First-principles data

alpha-cristobalite silicon dioxide in #92, Sb dopant on a Si site (Sb_Si), 1 in 8
functional: PBE+D3
remark: doubtful: it includes the strain energy of another functional's geometry
substitution energy: 6.7 eV

trigonal NbGeCSi (11-20) surface in #156, 7.3 Å film
functional: GGA-PBEsol
surface energy: 1.1 J/m2

tetragonal ordered Sn0.5Si0.5 in #119
functional: GGA-PBEsol
density of states within about 0.4 eV of the Fermi level: 0.142 states/eV per atom

BiSbSeTe2, neutral Te vacancy (V_Te) (next to 2 Bi and 1 Sb) in a sheet, 20-atom cell
functional: r2SCAN meta-GGA
remark: doubtful
ionization energy: 5.0 eV